We ran r²SCAN on Mg$_{2}$PdCuGa$_{4}$ (Amm2) and found that its absorption of a small sphere in water (400 to 700 nm) is 11 μm²/μm³ and its absorption of a small sphere in water (700 to 1350 nm) is 4.2 μm²/μm³.
We ran r²SCAN on ScZr$_{6}$Zn$_{2}$ (C2/m) and found that its absorption of a small sphere in water (400 to 700 nm) is 14 μm²/μm³ and its absorption of a small sphere in water (700 to 1350 nm) is 4.6 μm²/μm³.
We ran r²SCAN on Y$_{2}$NbRh$_{3}$ (R-3m) and found that its absorption of a small sphere in water (400 to 700 nm) is 13 μm²/μm³ and its absorption of a small sphere in water (700 to 1350 nm) is 4.9 μm²/μm³.
When SrIr6Ge3Si (P-6m2) is calculated with r²SCAN, the absorption of a small sphere in water (400 to 700 nm) is 13 μm²/μm³ and the absorption of a small sphere in water (700 to 1350 nm) is 4.9 μm²/μm³.
We ran r²SCAN on HfIrPdGa (I-4m2) and found that its absorption of a small sphere in water (400 to 700 nm) is 10 μm²/μm³ and its absorption of a small sphere in water (700 to 1350 nm) is 3.4 μm²/μm³.
When Ti4Mn3Ru (Pmmm) is calculated with r²SCAN, the absorption of a small sphere in water (400 to 700 nm) is 11 μm²/μm³ and the absorption of a small sphere in water (700 to 1350 nm) is 5.4 μm²/μm³.
When Y$_{2}$AuAl$_{8}$ (P4/mmm) is calculated with r²SCAN, the absorption of a small sphere in water (400 to 700 nm) is 10 μm²/μm³ and the absorption of a small sphere in water (700 to 1350 nm) is 5.3 μm²/μm³.
When La$_{2}$CuAu$_{3}$Al$_{4}$ (P-4m2) is calculated with r²SCAN, the absorption of a small sphere in water (400 to 700 nm) is 23 μm²/μm³ and the absorption of a small sphere in water (700 to 1350 nm) is 6.2 μm²/μm³.